Computed values

At the r²SCAN level, the V<sub>6</sub>O<sub>13</sub> (1 1 5) surface in Fmmm, #69 (top layer 5 O, then V) shows a surface energy of 1.17 J/m².

At the r2SCAN+U level, the (010) surface of Ba4FeRuO8 in Cmmm (ending in Ba2O2 over FeRuO4) shows an outer atoms move out from slab middle (Ba) of -0.01 Å and an outer atoms move out from slab middle (O) of -0.03 Å.